Simulation summary

compound	case	functional	remark	activation barrier from the adsorbed reactant [eV]
the reaction CCCHCO* → CHCC* + CO* on Rh(100)	-	r²SCAN+rVV10//rev-vdW-DF2	the same calculation in rev-vdW-DF2 missed its lab check	0.49
reaction Mo((CH₃)₃CN)2(N(CH₃)₂)2* → Mo((CH₃)₃CN)2(N(CH₃)₂)* + N(CH₃)₂* on Mo(321) precovered with 5.4 CH₃ per nm²	periodic surface cell of 1.67 square nanometres	optB88-vdW//rev-vdW-DF2	the same calculation in rev-vdW-DF2 missed its lab check on clean surfaces' barriers; the layer rearranges into a higher form than its reference, and a lower one may exist; an adsorbed state may be short-lived; the barrier may be far too high, as the path may not begin at the reactant's lowest pose; the saddle has no imaginary mode on a rigid slab; the search may have missed a lower arrangement of the layer	0.81